formula  symmetry  system  theory  remark  ¹⁷O quadrupolar coupling constant CQ [MHz]  Voronoi spin population of the atom [electrons]
monoclinic ZrO2  P21/c  Ca on Zr's site next to Cl on O's site, charge -2, spin 1/2, on the O site with 3 Zr at a mean 2.09 Å, about C1 symmetry, nucleus: O with 4 Zr at 2.13 to 2.23 Å, 2.16 Å from the atom with the most spin  r2SCAN on HSE06 geometries  -  -0.99  0.036
ferroelectric orthorhombic hafnium(IV) oxide  -  N_O-F_O complex, charge +1, spin 1/2, on the O site with 3 Hf at a mean 2.10 Å and the O site with 3 Hf at a mean 2.10 Å, about C1 symmetry, nucleus: O with 3 Hf at 2.03 to 2.15 Å, 2.81 Å from the atom with the most spin  r2SCAN on HSE06 geometries  the electron may be partly the host's own  1.79  0.024
alpha-aluminum(III) oxide  R3̄c  point defect Au_Al, charge -1, spin 1/2, about C1 symmetry, nucleus: O with 3 Al at 1.82 to 1.96 Å and 1 Au at 2.26 Å, 2.26 Å from the atom with the most spin  r2SCAN on HSE06 geometries  -  2.02  0.109
cubic yttrium sesquioxide  Ia3̄  N_O-Ge_Y complex, charge +3, spin 1/2, on the Y site with 6 O at a mean 2.28 Å, about C1 symmetry, nucleus: O with 1 Ge at 1.94 Å and 3 Y at 2.34 to 2.40 Å, 2.87 Å from the atom with the most spin  r2SCAN on HSE06 geometries  -  -4.58  0.023